ωB97M-V//ωB97X-D3(BJ) run on gas-phase dissociative electron attachment e⁻ + Rh(MeCp)2 → Rh(MeCp) + MeCp⁻ (remark: not checked against measurements) finished: thermochemical onset at 0 K = 2.12 eV
ωB97M-V/SMD//B3LYP-D4 with 12 explicit outer waters run on neutral complex [WO(HO2)(H2O2)(O2)(OH)] in water, roughly pentagonal bipyramidal, singlet, ligand bound by 3 O and 2 OH, protonated at O and coordinated O ×2; ligand, in any protonation state: peroxide finished: total IAO charge on the outer water molecules = 0.25 e
rev-vdW-DF2 run on elementary step SiI2CH2CHCH2* → CH2CHCH2* + SiI2* on NiSi(111) with mixed Ni/Si termination (remark: not checked against measurements; the surface itself rearranges; a bond is so stretched that an adsorbate may be little more than its pieces) finished: reaction energy relative to isolated adsorbed species, without coadsorbate interactions = -0.47 eV
HSE06 on r2SCAN geometries run on In-Ga-Zn oxide (amorphous, 2:1:1 metal atomic ratio), Ga atom (bonded to 4 O at 1.87 to 1.93 Å), quenched, defect-free, sample ID 3 (remark: such values missed their lab check; a learned potential made the glass) finished: quadrupole interaction constant C_Q of the ⁷¹Ga nucleus = 27.3 MHz
HSE06 on r2SCAN+rVV10 geometries run on unsupported (001) nanosheet comprising 3 cationic layers of orthorhombic Pca21-HfO2, polarization along c, 1 F⁻ adsorbed on the positive surface and 1 O replaced by F on the negative surface per 26 Å² cell (remark: not checked against measurements; the k-mesh can miss a band edge) finished: ionization energy at the positive polar face = 6.83 eV, ionization potential of the negatively polarized surface = 8.25 eV, electron affinity (EA) on the face with positive polarisation charge = 2.08 eV, electron affinity of the negative polar surface = 3.49 eV, calculated bandgap energy (counting any surface states) = 4.75 eV
r2SCAN+rVV10 run on adsorbate-free GaN(10-10) at an in-plane lattice strain of +3.0%, neutral C atom on N's site, lateral cell area of 1.40 nm² (remark: this method missed its lab check) finished: segregation energy from the sixth atomic layer to the top atomic layer, negative if favourable = -0.75 eV, E_seg(6→2), negative = favourable = -0.56 eV, segregation energy from the sixth atomic layer to the third atomic layer, negative if favourable = -0.41 eV, layer-6-to-layer-4 segregation energy, negative values favour segregation = -0.06 eV
transition-state theory with Eckart tunneling on ωB97M-V//ωB97X-D3(BJ) run on abstraction reaction Al(CH3)3 + CH3 → Al(CH2)(CH3)2 + CH4 in the gas phase finished: common logarithm of the high-pressure limiting rate coefficient in cm³ molecule⁻¹ s⁻¹ at 100 °C = -18.3, common logarithm of the high-pressure limiting rate coefficient in cm³ molecule⁻¹ s⁻¹ at 200 °C = -17.2, common logarithm of the high-pressure limiting rate coefficient in cm³ molecule⁻¹ s⁻¹ at 300 °C = -16.3, common logarithm of the high-pressure limiting rate coefficient in cm³ molecule⁻¹ s⁻¹ at 400 °C = -15.7
ωB97M-V//ωB97X-D3(BJ) run on gas-phase ligand exchange between InF3 and Si2H6 to form InHF2 and SiH3SiH2F finished: quantum tunnelling correction factor at 100 °C from the Eckart model for the highest transition state = 1, quantum tunnelling correction factor at 200 °C from the Eckart model for the highest transition state = 1, quantum tunnelling correction factor at 300 °C from the Eckart model for the highest transition state = 1, quantum tunnelling correction factor at 400 °C from the Eckart model for the highest transition state = 1
RPBE ΔSCF on r2SCAN+rVV10 geometries run on gaseous N,N'-dimethylacetamidine (HMe-amd), C atom (bonded to 3 H and N; the higher in binding energy of 2 such), single molecule in vacuum finished: C 1s core-electron binding energy (CEBE) relative to vacuum after calibration to a single measured line = 291.36 eV, ΔBE(C 1s) vs. gas-phase CH4 (reference C bonded to 4 H) = 0.52 eV
r2SCAN run on Ge [Fd-3m], interstitial H at the perfect screw dislocation, Burgers vector 1/2⟨110⟩, line along ⟨110⟩, core structure: glide set, reconstructed with a double period, one defect per 16.1 Å of line finished: distance between hydrogen and its closest atom in the bulk, charge +1 = 1.66 angstrom, Löwdin atomic charge on H in the bulk (q = +1) = -0.07 e
r2SCAN+rVV10 run on a-Si2N2O surface with 1.7 NH2 nm⁻², 3.4 OH nm⁻² and 3.4 NH nm⁻², reaction N-H* + SiHCl3 → N-SiHCl2* + HCl, slab cell with a surface area of 1.18 nm² (remark: not checked against measurements; its edge-sharing tetrahedra may be unusually reactive; one patch of a glass that a learned potential made; the product isn't quite the equation's; the slab has a lower form) finished: overall reaction energy, separated reactants to separated products = -0.02 eV
transition-state theory on HSE06-D3(BJ)//r2SCAN+rVV10 run on Si(100)-(2×1):H with one H per dimer atom, MoO2Br2 adsorbed, slab cell with a surface area of 1.18 nm² (remark: not checked against measurements) finished: log10 of the rate coefficient for molecular desorption in s⁻¹ at 150 °C = 9.7, log10 of the rate coefficient for molecular desorption in s⁻¹ at 250 °C = 11.1, log10 of the rate coefficient for molecular desorption in s⁻¹ at 350 °C = 12.0, log10 of the rate coefficient for molecular desorption in s⁻¹ at 450 °C = 12.7